Computed values

Formula & Space group & Case & Method & Remark & Result \\
\hline
Ba2FeWO6 & Fm-3m & Bi substituting for Fe, 1 in 4 & WC & doubtful: it includes the strain energy of another functional's geometry & substitution energy 3.5 eV \\
fergusonite LuNbO$_{4}$ & - & In$_\text{Nb}$, 1/4 substitution & DFT (PBEsol) & - & substitution energy 8.5 eV \\
NbMoS2Se2 & Imm2 & neutral Nb vacancy (next to 4 S and 2 Se), 24-atom cell & HSEsol & - & density of states within about 0.4 eV of the Fermi level 0.193 states/eV per atom \\
Cu1 Te3 Ti1 Tl1 (010) & P2$_{1}$/m & 3.9-Å-thick slab & HSEsol & - & theoretical smallest direct gap 1.754 eV \\